DFT results

Y-Au-Al compound Y₂Au₂Al [P4/mbm, No. 127] | r²SCAN | volume: 23 Å³ per atom
Mg-Ga-Al compound MgGa₆Al [P4/mmm, No. 123] | r²SCAN | shear modulus: 9.1 GPa | Young's modulus: 26.0 GPa | Poisson ratio: 0.43 | density: 5.57 g/cm³ | hydrostatic bulk modulus: 60.9 GPa | universal anisotropy index: 3.2
rubidium manganese tin telluride (Rb₂MnSnTe₄) [Fddd, No. 70] | r²SCAN+rVV10 | volume: 39 Å³ per atom
lanthanum carbide (La₂C) [Cmce, No. 64] | r²SCAN+rVV10 (remark: elastically unstable) | elastic constant (C44): 0.0 GPa | elastic constant (C55): -0.7 GPa | elastic constant (C66): 27.7 GPa
zirconium palladium arsenide (Zr₆PdAs₂) [P6̄2m, No. 189] | r²SCAN | formation energy: -0.8 eV per atom
C14H26CoO6 [P-1] | r²SCAN+rVV10 | electron density of states mass: 16 m_e | effective density of conduction states at 300 K: 1.6e+21 per cm³ | distance to the next conduction band of its spin: 0.33 eV | distance to the conduction bottom of the other spin: 0.35 eV | hole density of states mass: 13 m_e | effective density of valence states at 300 K: 1.2e+21 per cm³
C₄H₅N₃S [P2₁/c, No. 14] | r²SCAN+rVV10 | mean Bader basin volume (C): 9.3 Å³ | mean Bader basin volume (H): 5.8 Å³ | mean Bader basin volume (N): 14.5 Å³ | mean Bader basin volume (S): 26.7 Å³
dysprosium rhenium boride (DyReB₄) [Pbam, No. 55] | r²SCAN | interband ε2 (0.5 eV): 56 | interband ε2 (0.75 eV): 21 | interband ε2 (1 eV): 11 | interband ε2 (1.25 eV): 16 | interband ε2 (1.5 eV): 17 | interband ε2 (2 eV): 15
tetragonal chalcocite (dicopper sulfide) | r²SCAN | mean Bader basin volume (Cu): 12.5 Å³ | mean Bader basin volume (S): 18.7 Å³
Nb-Ni-Pt compound NbNiPt₁₄ [P4/mmm, No. 123] | r²SCAN | mean Bader basin volume (Nb): 11.1 Å³ | mean Bader basin volume (Ni): 9.9 Å³ | mean Bader basin volume (Pt): 15.8 Å³
HfCrAs2 [P-3m1] | r²SCAN | permittivity at 633 nm (ε1): 1.5 | permittivity at 633 nm (ε2): 12
Ca-Pt-Au compound CaPtAu₂ [P4/mmm, No. 123] | HSE | calculated band gap with spin-orbit coupling: 0.00 eV